DFT results

CsCl-type LaHg (space group Pm-3m) was studied in r²SCAN, where its formation energy equals -0.58 eV per atom.
Within PBE, Cl4EuMn (space group Cmcm) is found to have a formation energy of -1.74 eV per atom.
YO(OH) (space group Pmn21) was studied in r²SCAN+rVV10, where its formation energy equals -2.88 eV per atom.
RbCa2BrCl4 (space group I4/mcm) was studied in r²SCAN+rVV10, where its formation energy equals -2.56 eV per atom.